Computed values

Task: estimate the r2SCAN meta-GGA result for an O atom (bonded to 2 Ga and 1 Zn; 2.71 Å from the defect) at interstitial H (charge -1; as H on metal; nearest metals Zn at 1.9 Å, In at 1.9 Å, Ga at 2.6 Å, In at 2.8 Å and Zn at 2.8 Å) in a-InGaZnO (In:Ga:Zn = 1:3:2) (remark: such values missed their lab check; a learned potential made the glass; usually not the lowest form at this charge; includes a lasting rearrangement of the glass).
Answer: C_Q(¹⁷O) 4.85 MHz and asymmetry parameter of the nuclear quadrupole interaction 0.49